{"formula": "tetragonal CuAu(111)", "sg": "P4/mmm", "case": "L1_0 structure, 15.6 Å slab, relaxed in the 1×1 cell, cleaved between planes 2.23 Å apart, mixed Cu/Au termination on both sides, outermost Au atom", "xc": "DFT (r2SCAN)", "out-of-plane displacement Δz from the bulk site (positive outward) [angstrom]": 0.06, "lateral atomic relaxation from the bulk-truncated position [angstrom]": 0.18, "Bader charge [e]": -0.36, "nearest Au–Cu separation [angstrom]": 2.674}
{"formula": "interstitial Cl in amorphous Ga-Zn-O with an Ga/Zn atomic ratio of 2/1", "case": "where the charge -1 state is a chloride ion with Cl bound to one Zn at 2.25 Å and one Ga at 2.55 Å, Fermi energy at the conduction band edge, relative to half a Cl2 molecule", "xc": "hybrid DFT (HSE06)", "remark": "a learned potential made the glass; not checked against measurements; one site in one model; includes a lasting rearrangement of the glass", "defect formation energy E^f[X^q] for q = -1 [eV]": -1.20}
{"formula": "amorphous Ga-Zn oxide (Ga:Zn = 1:5)", "case": "Zn atom (bonded to 4 O; 3.49 Å from the defect) at an O vacancy with one H 2.6 Å away (charge -1; as H on metal; the missing O was bonded to 1 Ga and 2 Zn; the metals nearest to the vacant site are Zn at 1.4 Å, Zn at 1.5 Å, Zn at 1.8 Å, Ga at 2.5 Å and Zn at 2.9 Å)", "xc": "HSE06 on r²SCAN geometries", "remark": "such values missed their lab check; a learned potential made the glass; it may ionize in a larger cell; metals trap two of the electrons, and in HSE06 such forms are almost never as stable as charge +1", "⁶⁷Zn NMR quadrupolar coupling parameter C_Q [MHz]": -17.7}
{"formula": "single Re adatom on a MoTe2 monolayer", "xc": "r²SCAN+rVV10", "adatom–Te bond length (shortest) at the lowest-barrier diffusion transition state [angstrom]": 2.82, "saddle-point height over the outermost atom of the clean surface, lowest-energy hopping path [angstrom]": 2.16, "Bader charge at the transition state of the lowest-barrier hop [e]": 0.17, "magnitude of the Hirshfeld atomic spin population N↑ − N↓ of the adatom at the easiest hop's saddle point [Bohr magnetons]": 4.61}